- single Al adatom on freestanding graphene with one C vacancy, lattice expanded 6% in both in-plane directions, adsorbed state, relaxed: r²SCAN+rVV10 (remark: this method missed its lab check) distance from the sheet's mid-plane 0.01 angstrom
- Na adatom on free-standing graphene with a 21.8° tilt grain boundary of pentagon-heptagon pairs, at the saddle point for penetration through the sheet: r²SCAN+rVV10 distance from the sheet's mid-plane 0.07 angstrom, Bader partial charge of sodium 0.82 e, Hirshfeld moment on Na 0.10 μ_B, total magnetic moment 1 μ_B, nearest-neighbor Na–C distance 1.93 angstrom, deformation energy of the sheet 8.42 eV